Q: What does r²SCAN+rVV10 and r²SCAN give for Zn₃In₂Te₆ in R3?
A: The largest thickness-shear coupling k² is 0.9 %, the maximum e_31,f is 0.16 C/m² and the highest figure of merit for piezoelectric energy harvesting is 0.26 GPa.

Q: What does r²SCAN give for KH2PO3S in Cm?
A: The largest thickness-shear coupling k² is 10.2 %, the maximum e_31,f is 0.30 C/m² and the highest figure of merit for piezoelectric energy harvesting is 1.5 GPa.

Task: estimate the r²SCAN+rVV10 and r²SCAN result for Li3VO4·8H2O in P1.
Answer: largest thickness-shear coupling k² 2.3 %, maximum e_31,f 0.14 C/m² and highest figure of merit for piezoelectric energy harvesting 0.41 GPa

Task: estimate the r²SCAN result for LaTaO₄ in Cmc2₁.
Answer: largest thickness-shear coupling k² 7.3 %, maximum e_31,f 2.13 C/m² and highest figure of merit for piezoelectric energy harvesting 17.5 GPa